Computed values

Calculations on interstitial Ti in HfZrO4 (P-1) (an ordered alloy) with HSE06 (remark: a lower state may be missing; a further charge may be stable; this method missed its lab check) yield a q_max (stable charge states) of 4 e and a lowest stable defect charge state of 0.00 e. Calculations on aluminum in an interstitial position in beta-Si3N4 (P63/m, No. 176) with r2SCAN with HSE06 band edges (remark: a lower state may be missing; a further charge may be stable) yield a q_max (stable charge states) of 3 e. Calculations on interstitial F in cubic Y2O3 (Ia-3) with r2SCAN with HSE06 band edges (remark: a lower state may be missing; the guest may have taken a host atom's site; a further charge may be stable) yield a q_max (stable charge states) of 1 e. With r2SCAN with HSE06 band edges, we obtain for scandium substituting for zinc in wurtzite ZnO (remark: a further charge may be stable; this method missed its lab check) a q_max (stable charge states) of 1 e and a lowest stable defect charge state of 0.00 e. Calculations on barium substituting for germanium in zinc blende GeSi (F-43m, No. 216) with HSE06 (remark: a further charge may be stable) yield a q_max (stable charge states) of 0.00 e. Calculations on beryllium substituting for aluminum in CuAu-ordered AlGaAs2 (ordered alloy) with HSE06 (remark: not checked against measurements) yield a q_max (stable charge states) of 0.00 e and a lowest stable defect charge state of -1 e. With DD-RSH-CAM, we obtain for zinc in an interstitial position in hexagonal GeO2 (remark: a further charge may be stable; a lower state may be missing; this method missed its lab check) a q_max (stable charge states) of 2 e and a lowest stable defect charge state of 0.00 e. Calculations on Hf on Mo's site in 3R-MoS2 (R3m) with HSE06 (remark: a further charge may be stable) yield a q_max (stable charge states) of 0.00 e and a lowest stable defect charge state of -2 e. Calculations on bismuth substituting for zinc in rhombohedral GaInZnO4 (R3m, No. 160) with DD-RSH-CAM (remark: a further charge may be stable) yield a q_max (stable charge states) of 3 e and a lowest stable defect charge state of 0.00 e. Calculations on barium substituting for aluminum in w-AlN with r2SCAN with HSE06 band edges (remark: a further charge may be stable; this method missed its lab check) yield a q_max (stable charge states) of 2 e and a lowest stable defect charge state of -1 e. Calculations on silicon in an interstitial position in orthorhombic GeAsSe (Pnna, No. 52) with DD-RSH-CAM (remark: a further charge may be stable; a charge may not be stable; a lower state may be missing; this method missed its lab check) yield a q_max (stable charge states) of 4 e. With DD-RSH-CAM, we obtain for Mo on Ga's site in zinc-blende GaP (F-43m) a q_max (stable charge states) of 1 e and a lowest stable defect charge state of -1 e. With HSE06, we obtain for C on Ge's site in cristobalite-like GeSe2 (I-42d) (remark: a further charge may be stable) a q_max (stable charge states) of 0.00 e. Calculations on Pd on Si's site in GeSi3 (P-4m2) (an ordered alloy, on the 1c site with 4 Si neighbours at a mean 2.36 Å) with DD-RSH-CAM (remark: this method missed its lab check) yield a q_max (stable charge states) of 1 e and a lowest stable defect charge state of -1 e. With r2SCAN with HSE06 band edges, we obtain for substitutional niobium in diamond (C) a q_max (stable charge states) of 1 e and a lowest stable defect charge state of -1 e. With r2SCAN+rVV10 with HSE06 band edges, we obtain for ruthenium substituting for arsenic in α-As2Te3 (C2/m, No. 12) (Wyckoff letter i, multiplicity 4, bonded to 6 Te, mean bond length 2.87 Å) (remark: a further charge may be stable; this method missed its lab check) a q_max (stable charge states) of 0.00 e and a lowest stable defect charge state of -1 e. Calculations on germanium substituting for arsenic in cubic AlIn3As4 (P-43m, No. 215) (ordered alloy) with HSE06 (remark: not checked against measurements) yield a q_max (stable charge states) of 0.00 e and a lowest stable defect charge state of -1 e. With r2SCAN with HSE06 band edges, we obtain for yttrium substituting for boron in monoclinic Al7BN8 (Cm, No. 8) (ordered alloy) (remark: a further charge may be stable) a q_max (stable charge states) of 1 e. With DD-RSH-CAM, we obtain for hydrogen in an interstitial position in Aurivillius-phase Ta2Bi2SrO9 (Cmc21, No. 36) (remark: a lower state may be missing; this method missed its lab check) a q_max (stable charge states) of 1 e and a lowest stable defect charge state of -1 e. Calculations on hydrogen substituting for nitrogen in monoclinic Al3YN4 (Cm, No. 8) (ordered alloy, substitution at a 2a site surrounded by 2 aluminum and 2 yttrium atoms, on average 1.99 Å away) with HSE06 yield a q_max (stable charge states) of 2 e and a lowest stable defect charge state of 0.00 e. With DD-RSH-CAM, we obtain for ruthenium substituting for boron in cubic BAs (F-43m, No. 216) a q_max (stable charge states) of 1 e and a lowest stable defect charge state of -1 e. With DD-RSH-CAM, we obtain for Fe on Mg's site in rutile MgF2 (P42/mnm) (remark: a further charge may be stable; the carriers may be the host's own; a charge may not be stable; this method missed its lab check) a q_max (stable charge states) of 3 e. Calculations on gallium substituting for carbon in 3C-SiC with DD-RSH-CAM (remark: a charge may not be stable; this method missed its lab check) yield a q_max (stable charge states) of 3 e. Calculations on iron substituting for zirconium in monoclinic ZrO2 with r2SCAN with HSE06 band edges (remark: a further charge may be stable; this method missed its lab check) yield a q_max (stable charge states) of 2 e and a lowest stable defect charge state of -2 e.